HfWTi2O8 [No. 44] (uniaxial strain ∥ [010]: -0.8%) was studied in DFT (PBEsol) (remark: doubtful: the average over energy may be far from the value at the Fermi level itself, and can even change the other way), where its density of states N(E) averaged over approximately EF ± 0.4 eV equals 0.476 states/eV per atom and its spin polarization P close to the Fermi level equals 28.26 %.